DFT results

When a H interstitial defect neighboring a P dopant on a N site in GaN (charge 0, spin 1/2, about Cs symmetry, nucleus: Ga with 3 N at 1.92 to 1.94 Å, 1 H at 2.09 Å and 1 P at 2.24 Å, 2.09 Å from the atom with the most spin) is calculated with PBEsol on HSE06 geometries (remark: this charge is never the stable one), the ⁶⁹Ga quadrupolar coupling constant CQ is 17.0 MHz and the local spin population from Voronoi analysis is 0.036 electrons.